Simulation summary

| compound | space group | system | method | result |
|---|---|---|---|---|
| MnCo4Ni3 | P-4m2 | - | PBEsol | D(E) averaged from about 0.2 eV below to about 0.2 eV above E_F 1.128 states/eV per atom; spin polarization near the Fermi level -39.39 %; largest on-site spin moment 2.886 μ_B |
| beta′-AgZn | Pm-3m | -2% isotropic strain within the (001) plane | r2SCAN | volumetric mass density 9.357 g/cc; average nearest-neighbor distance 2.715 Å; minimum first-shell coordination distance d_min of Zn 2.715 Å; distance from zinc to the furthest atom in its first coordination sphere 2.715 Å |
| Li2ZrMoO4 | P-6m2 | +1.5% isotropic strain within the (0001) plane | PBEsol | a 2.977 Å; c 10.43 Å; volumetric mass density 5.499 g/cc; average nearest-neighbor distance 2.071 Å; minimum first-shell coordination distance d_min of Zr 2.208 Å; distance from zirconium to the furthest atom in its first coordination sphere 2.208 Å |
| CaPd2P2 | I4/mmm | on the lattice of CaPd2As2 | LDA | D(E) averaged from about 0.2 eV below to about 0.2 eV above E_F 0.452 states/eV per atom |